Simulation summary

RbNaCdS$_{2}$ (I$\bar{4}$m2, tetragonal)
functional: DFT (PBEsol)
formation energy: -0.9 eV per atom

InGaAl4N2As4 (Cm)
functional: r2SCAN meta-GGA
formation energy: -0.4 eV per atom

Ga$_{3}$AlNSb$_{3}$ (Pmm2, orthorhombic)
functional: PET-MAD-S 1.6 (machine-learned potential)
formation energy: 0.0 eV per atom

GdHAt$_{2}$ (P6$_{3}$/mmc, hexagonal)
functional: rVV10
formation energy: -1.2 eV per atom